Calculated properties

## NiIrSb2 in Pnnm, No. 58
r2SCAN results
E_compound − E_competing phases: 39 meV atom⁻¹

## Ag2Hg2SiSe3S2 in C2
r2SCAN results
E_compound − E_competing phases: 40 meV atom⁻¹

## Ba2Ac3AsS4 in I4/mmm, No. 139
r2SCAN results
E_compound − E_competing phases: 12 meV atom⁻¹
DOS(E_F): 0.32 per eV per atom

## Mg15Ti16RuO48 in R3, No. 146
r2SCAN results
E_compound − E_competing phases: 13 meV atom⁻¹

## TiNb2Co2NiSi3 in Pnma
r2SCAN results
E_compound − E_competing phases: 5 meV atom⁻¹
DOS(E_F): 0.28 per eV per atom

## Pd8Zr33N30 in I4/mmm
r2SCAN results
E_compound − E_competing phases: 72 meV atom⁻¹
cohesive energy per atom: 6.84 eV/atom
DOS(E_F): 0.36 per eV per atom

## Ni3Ge2Si in P21/c, No. 14
r2SCAN results
E_compound − E_competing phases: 29 meV atom⁻¹
DOS(E_F): 0.27 per eV per atom

## orthorhombic perovskite BiInO3 in Pna21, No. 33
r2SCAN results
remark: with spin-orbit coupling
E_compound − E_competing phases: 33 meV atom⁻¹

## YBiSc2S6 in R3, No. 146
HSE06 results
remark: with spin-orbit coupling
E_compound − E_competing phases: 56 meV atom⁻¹

## Na2PbS2 in C2/c, No. 15
r2SCAN results
E_compound − E_competing phases: 17 meV atom⁻¹

## Au9Ti24N16 in Cm, No. 8
r2SCAN results
E_compound − E_competing phases: 61 meV atom⁻¹
cohesive energy per atom: 5.90 eV/atom
DOS(E_F): 0.55 per eV per atom

## SiC in Pbam, No. 55
r2SCAN results
E_compound − E_competing phases: 57 meV atom⁻¹

## Cu4NiGa3Te8 in P-4, No. 81
r2SCAN results
E_compound − E_competing phases: 29 meV atom⁻¹
cohesive energy per atom: 3.20 eV/atom
DOS(E_F): 0.22 per eV per atom

## Y6Hf5N9 in R-3m
r2SCAN results
E_compound − E_competing phases: 30 meV atom⁻¹
cohesive energy per atom: 6.75 eV/atom
DOS(E_F): 0.27 per eV per atom

## BaThO3 in R3c, No. 161
r2SCAN+rVV10 results
E_compound − E_competing phases: 25 meV atom⁻¹

## Nb6In3C4 in P-6m2
r2SCAN results
E_compound − E_competing phases: 1 meV atom⁻¹
DOS(E_F): 0.36 per eV per atom

## Ag2MoO5 in P-1, No. 2
r2SCAN+U results
E_compound − E_competing phases: 47 meV atom⁻¹

## Bi3AsO6 in P-1, No. 2
r2SCAN results
remark: with spin-orbit coupling
E_compound − E_competing phases: 43 meV atom⁻¹

## Bi2Ti3O9 in Ima2
r2SCAN+rVV10 results
remark: with spin-orbit coupling
E_compound − E_competing phases: 44 meV atom⁻¹

## Zr2Sn in P63/mmc, No. 194
r2SCAN results
remark: with spin-orbit coupling
E_compound − E_competing phases: 31 meV atom⁻¹

## Be4BPS4 in R3m, No. 160
r2SCAN results
E_compound − E_competing phases: 85 meV atom⁻¹
cohesive energy per atom: 4.65 eV/atom

## LaReIrSi2 in I-4m2, No. 119
r2SCAN results
remark: with spin-orbit coupling
E_compound − E_competing phases: 43 meV atom⁻¹

## Tl3Hf7TaSb4S24 in P312, No. 149
r2SCAN results
E_compound − E_competing phases: 22 meV atom⁻¹

## calcite-type GaBO3
r2SCAN results
E_compound − E_competing phases: -28 meV atom⁻¹